{"compound": "perovskite-phase CaTiO3", "system": "(001) film at +2% biaxial strain, space group Pmn21", "method": "r2SCAN+rVV10", "remark": "not checked against measurements", "fraction of O character at the top of the valence band": 0.96, "Ti contribution to the conduction band minimum": 0.90, "O contribution to the conduction band minimum": 0.08}
{"compound": "perovskite (SrTiO3)_4 containing 1 Sr-site La and 1 Ti-site Al", "system": "most stable configuration found, (001)-oriented film, +3% in-plane biaxial strain, P1 symmetry", "method": "r2SCAN+rVV10", "remark": "not checked against measurements; for one orientation of the dopants", "fraction of O character at the top of the valence band": 0.96, "Ti contribution to the conduction band minimum": 0.88, "O contribution to the conduction band minimum": 0.09}
{"compound": "a (110) superlattice of rutile TiO2 and GeO2", "system": "1 and 1 cation planes in turn, stress-free, space group Pmmm", "method": "r2SCAN+rVV10", "remark": "not checked against measurements", "fraction of O character at the top of the valence band": 0.99, "Ti contribution to the conduction band minimum": 0.65, "Ge contribution to the conduction band minimum": 0.21, "O contribution to the conduction band minimum": 0.14}
{"compound": "(Bi, H) co-doped anatase TiO2 (1 Bi_Ti + 1 H_i in 8 f.u.)", "system": "energetically preferred among sampled configurations, mechanically free, P1 structure", "method": "r2SCAN+rVV10", "remark": "not checked against measurements", "fraction of O character at the top of the valence band": 0.77, "fraction of Bi character at the top of the valence band": 0.18, "fraction of Ti character at the top of the valence band": 0.05, "Ti contribution to the conduction band minimum": 0.97}